DFT results

Cd1 Se4 Zn3 (space group R3m), biaxially strained by +2.4% in the (11-20) plane | r²SCAN | mean atomic volume 24.9 A^3/atom
cadmium orthosilicate (space group I4/mmm) | WC | mean atomic volume 10.5 A^3/atom